Simulation summary

According to ωB97M-V//ωB97X-D3(BJ), gaseous RuCl3 (name: ruthenium trichloride) has a ground-state spin multiplicity of 4.
At the ωB97M-V//ωB97X-D3(BJ) level, gaseous WCl(NH2)⁻ (anion of: amidochlorotungsten) shows a ground-state spin multiplicity of 4.
At the ωB97M-V//ωB97X-D3(BJ) level, gaseous Si(NH2)(OMe) (name: amido(methoxo)silicon) shows a ground-state spin multiplicity of 1.
At the ωB97M-V//ωB97X-D3(BJ) level, gaseous RuF6⁻ (anion of: ruthenium hexafluoride) shows a ground-state spin multiplicity of 4.
At the ωB97M-V//ωB97X-D3(BJ) level, gaseous As(OEt)⁻ (anion of: ethoxoarsenic) shows a ground-state spin multiplicity of 2.
At the ωB97M-V//ωB97X-D3(BJ) level, gaseous WHCl3⁻ (anion of: trichlorohydridotungsten) shows a ground-state spin multiplicity of 4.
At the ωB97M-V//ωB97X-D3(BJ) level, gaseous BiMe⁻ (anion of: methylbismuth) shows a ground-state spin multiplicity of 2.
At the ωB97M-V//PBE0-D3(BJ) level, gaseous IrI4 shows a ground-state spin multiplicity of 2.